Simulation summary

| Compound | Space group | Functional | Remark | Energy of mixing from V2Au and Nb2Au in the C2/m structure [meV/atom] |
|---|---|---|---|---|
| Nb5V3Au4 | P1 | r²SCAN | doubtful: the cell and its end members may not have kept one structure | 18.32 |